First-principles data

AlNaMg2Te4 (I-42m) by PBEsol -> bulk modulus K 31 GPa
SeO2 (P42/mbc) by DD-RSH-CAM -> E_onset (α = 10 μm⁻¹) 6.784 eV, R at 589 nm 9.600 %, n(589 nm) 1.898, extinction coefficient at 589 nm 0.000, n(193 nm) 2.478, extinction coefficient at 193 nm 0.000 [observed: refractive index = 1.76 (at 589 nm)]
VInF3 (Pm-3m) by TASK -> maximum spin magnetic moment on a single atom 2.778 μB
WNiSe4 (P2/c), +0.75% [100] uniaxial strain by LDA -> D(E) averaged from about 0.4 eV below to about 0.4 eV above E_F 0.668 states/eV per atom
WFeCo4Al2 (R-3m) by r²SCAN -> heat of formation -0.33 eV atom⁻¹
C3NH5Br, two-dimensional structure by HSEsol -> calculated minimum vertical band gap 5.284 eV
Sn3Au3AgIn2 (P3m1), +2.25% [11-20]/[0001] shear strain by OFR2 (remark: doubtful) -> D(E) averaged from about 0.2 eV below to about 0.2 eV above E_F 0.298 states/eV per atom
Ni5Co6Nb (Cmmm) by SevenNet-l3i5 (machine-learned potential) -> frequency of the lowest Γ-point optical mode (negative values denote imaginary frequencies) -96.61 cm⁻¹